Computed values

compound, space group, functional, result
HfTiIr₄Zn₂, No. 123, DFT-r2SCAN, density of states within about 0.2 eV of the Fermi energy 0.107 states/eV per atom
Hf2SnS3Se3, P3m1, rVV10, mean atomic volume 24.5 Å³/atom